Simulation summary

* PtNiScY in No. 216: r2SCAN ⟨V$_{Bader}$⟩(Y) 14.1 Å³, ⟨V$_{Bader}$⟩(Sc) 11.2 Å³, ⟨V$_{Bader}$⟩(Ni) 20.2 Å³, ⟨V$_{Bader}$⟩(Pt) 28.6 Å³
* RuYLiH$_{6}$ in No. 216: r2SCAN ⟨V$_{Bader}$⟩(Li) 3.8 Å³, ⟨V$_{Bader}$⟩(Y) 13.9 Å³, ⟨V$_{Bader}$⟩(Ru) 17.3 Å³, ⟨V$_{Bader}$⟩(H) 7.5 Å³
* PtZrH in No. 129: r2SCAN ⟨V$_{Bader}$⟩(Zr) 12.4 Å³, ⟨V$_{Bader}$⟩(Pt) 21.4 Å³, ⟨V$_{Bader}$⟩(H) 6.3 Å³
* Mg2Pt3O8 in C2/m: r2SCAN ⟨V$_{Bader}$⟩(Mg) 5.3 Å³, ⟨V$_{Bader}$⟩(Pt) 12.7 Å³, ⟨V$_{Bader}$⟩(O) 12.8 Å³
* CdSiSb$_{2}$ in No. 122: r2SCAN+rVV10 ⟨V$_{Bader}$⟩(Cd) 25.7 Å³, ⟨V$_{Bader}$⟩(Si) 21.9 Å³, ⟨V$_{Bader}$⟩(Sb) 36.0 Å³
* Rh$_{3}$NaFr$_{2}$F$_{12}$ in No. 166: r2SCAN ⟨V$_{Bader}$⟩(Fr) 41.7 Å³, ⟨V$_{Bader}$⟩(Na) 7.7 Å³, ⟨V$_{Bader}$⟩(Rh) 12.2 Å³, ⟨V$_{Bader}$⟩(F) 14.4 Å³
* LaAc(BO3)2 in C2/c: r2SCAN ⟨V$_{Bader}$⟩(La) 18.1 Å³, ⟨V$_{Bader}$⟩(Ac) 21.6 Å³, ⟨V$_{Bader}$⟩(B) 1.6 Å³, ⟨V$_{Bader}$⟩(O) 15.5 Å³
* Cu$_{7}$Zr$_{2}$ in No. 12: r2SCAN ⟨V$_{Bader}$⟩(Zr) 14.1 Å³, ⟨V$_{Bader}$⟩(Cu) 13.7 Å³
* KNa2AgO2 in Pnnm: r2SCAN ⟨V$_{Bader}$⟩(K) 20.3 Å³, ⟨V$_{Bader}$⟩(Na) 9.4 Å³, ⟨V$_{Bader}$⟩(Ag) 29.3 Å³, ⟨V$_{Bader}$⟩(O) 19.6 Å³
* AlFe$_{5}$Ti$_{4}$ in No. 123: r2SCAN ⟨V$_{Bader}$⟩(Ti) 9.3 Å³, ⟨V$_{Bader}$⟩(Fe) 16.2 Å³, ⟨V$_{Bader}$⟩(Al) 6.4 Å³
* SnCr$_{2}$RbO$_{8}$ in No. 12: r2SCAN+U ⟨V$_{Bader}$⟩(Rb) 26.7 Å³, ⟨V$_{Bader}$⟩(Cr) 7.6 Å³, ⟨V$_{Bader}$⟩(Sn) 9.9 Å³, ⟨V$_{Bader}$⟩(O) 17.1 Å³
* Ir$_{2}$Gd$_{5}$ in No. 15: r2SCAN ⟨V$_{Bader}$⟩(Gd) 23.3 Å³, ⟨V$_{Bader}$⟩(Ir) 36.3 Å³
* Pt$_{9}$Zr$_{2}$Hf in No. 123: r2SCAN ⟨V$_{Bader}$⟩(Hf) 11.4 Å³, ⟨V$_{Bader}$⟩(Zr) 11.4 Å³, ⟨V$_{Bader}$⟩(Pt) 17.8 Å³
* C$_{10}$H$_{6}$F$_{4}$O$_{4}$ in No. 14: r2SCAN+rVV10 ⟨V$_{Bader}$⟩(C) 7.9 Å³, ⟨V$_{Bader}$⟩(H) 6.3 Å³, ⟨V$_{Bader}$⟩(O) 15.2 Å³, ⟨V$_{Bader}$⟩(F) 14.4 Å³
* GaAuMg$_{2}$Ba in No. 107: r2SCAN ⟨V$_{Bader}$⟩(Ba) 28.5 Å³, ⟨V$_{Bader}$⟩(Mg) 8.9 Å³, ⟨V$_{Bader}$⟩(Au) 42.2 Å³, ⟨V$_{Bader}$⟩(Ga) 38.9 Å³
* Sn$_{5}$CaCl$_{12}$ in No. 12: r2SCAN+rVV10 ⟨V$_{Bader}$⟩(Ca) 13.3 Å³, ⟨V$_{Bader}$⟩(Sn) 22.7 Å³, ⟨V$_{Bader}$⟩(Cl) 32.4 Å³
* BiCs$_{5}$H$_{2}$ in No. 63: r2SCAN+rVV10 ⟨V$_{Bader}$⟩(Cs) 45.0 Å³, ⟨V$_{Bader}$⟩(Bi) 79.4 Å³, ⟨V$_{Bader}$⟩(H) 19.4 Å³
* Rh8Zn5B4 in Cmmm: r2SCAN ⟨V$_{Bader}$⟩(Rh) 15.1 Å³, ⟨V$_{Bader}$⟩(Zn) 10.8 Å³, ⟨V$_{Bader}$⟩(B) 7.0 Å³
* C18H26F12HgN2P2S2 in P-1: r2SCAN+rVV10 ⟨V$_{Bader}$⟩(N) 7.4 Å³, ⟨V$_{Bader}$⟩(H) 5.8 Å³, ⟨V$_{Bader}$⟩(Hg) 28.2 Å³, ⟨V$_{Bader}$⟩(C) 9.9 Å³, ⟨V$_{Bader}$⟩(P) 2.1 Å³, ⟨V$_{Bader}$⟩(S) 28.5 Å³
* IrTi$_{6}$Sb in No. 200: r2SCAN ⟨V$_{Bader}$⟩(Ti) 12.7 Å³, ⟨V$_{Bader}$⟩(Ir) 29.1 Å³, ⟨V$_{Bader}$⟩(Sb) 27.3 Å³
* C$_{26}$H$_{26}$Br$_{2}$O$_{2}$P$_{2}$ in No. 2: r2SCAN+rVV10 ⟨V$_{Bader}$⟩(C) 11.7 Å³, ⟨V$_{Bader}$⟩(H) 5.9 Å³, ⟨V$_{Bader}$⟩(P) 5.2 Å³, ⟨V$_{Bader}$⟩(O) 17.9 Å³, ⟨V$_{Bader}$⟩(Br) 41.8 Å³
* C$_{13}$H$_{14}$N$_{2}$O$_{3}$S in No. 2: r2SCAN+rVV10 ⟨V$_{Bader}$⟩(C) 9.3 Å³, ⟨V$_{Bader}$⟩(H) 5.7 Å³, ⟨V$_{Bader}$⟩(O) 16.4 Å³, ⟨V$_{Bader}$⟩(N) 13.2 Å³, ⟨V$_{Bader}$⟩(S) 30.4 Å³
* ZrLa$_{3}$Rb$_{3}$Te$_{8}$ in No. 166: r2SCAN+rVV10 ⟨V$_{Bader}$⟩(Rb) 30.2 Å³, ⟨V$_{Bader}$⟩(La) 23.8 Å³, ⟨V$_{Bader}$⟩(Zr) 15.7 Å³, ⟨V$_{Bader}$⟩(Te) 51.5 Å³
* potassium hexacyanoplatinate(IV) in No. 162: r2SCAN ⟨V$_{Bader}$⟩(K) 21.5 Å³, ⟨V$_{Bader}$⟩(Pt) 14.4 Å³, ⟨V$_{Bader}$⟩(C) 11.3 Å³, ⟨V$_{Bader}$⟩(N) 24.4 Å³
* TiZr$_{3}$C$_{2}$Se$_{2}$ in No. 156: r2SCAN ⟨V$_{Bader}$⟩(Zr) 12.9 Å³, ⟨V$_{Bader}$⟩(Ti) 9.6 Å³, ⟨V$_{Bader}$⟩(C) 15.2 Å³, ⟨V$_{Bader}$⟩(Se) 23.6 Å³
* BaAg2SnSb2 in P-3m1: r2SCAN+rVV10 ⟨V$_{Bader}$⟩(Ba) 28.1 Å³, ⟨V$_{Bader}$⟩(Ag) 22.7 Å³, ⟨V$_{Bader}$⟩(Sn) 24.3 Å³, ⟨V$_{Bader}$⟩(Sb) 33.7 Å³
* SnRbPO$_{4}$ in No. 11: r2SCAN ⟨V$_{Bader}$⟩(Rb) 27.1 Å³, ⟨V$_{Bader}$⟩(Sn) 29.2 Å³, ⟨V$_{Bader}$⟩(P) 2.9 Å³, ⟨V$_{Bader}$⟩(O) 17.4 Å³
* NpCuAg$_{2}$O$_{6}$ in No. 12: r2SCAN+U ⟨V$_{Bader}$⟩(Ag) 17.1 Å³, ⟨V$_{Bader}$⟩(Cu) 10.8 Å³, ⟨V$_{Bader}$⟩(Np) 13.3 Å³, ⟨V$_{Bader}$⟩(O) 12.3 Å³
* Ga$_{2}$CuY$_{8}$ in No. 12: r2SCAN ⟨V$_{Bader}$⟩(Y) 23.2 Å³, ⟨V$_{Bader}$⟩(Cu) 35.8 Å³, ⟨V$_{Bader}$⟩(Ga) 37.9 Å³
* Sn$_{2}$Ni$_{3}$Zr$_{2}$ in No. 160: r2SCAN ⟨V$_{Bader}$⟩(Zr) 14.4 Å³, ⟨V$_{Bader}$⟩(Ni) 15.3 Å³, ⟨V$_{Bader}$⟩(Sn) 22.2 Å³
* FeMnVSi in No. 216: r2SCAN ⟨V$_{Bader}$⟩(V) 8.8 Å³, ⟨V$_{Bader}$⟩(Mn) 11.0 Å³, ⟨V$_{Bader}$⟩(Fe) 11.6 Å³, ⟨V$_{Bader}$⟩(Si) 12.1 Å³
* UTl$_{3}$Br$_{6}$ in No. 14: r2SCAN+U ⟨V$_{Bader}$⟩(Tl) 33.8 Å³, ⟨V$_{Bader}$⟩(U) 22.8 Å³, ⟨V$_{Bader}$⟩(Br) 41.4 Å³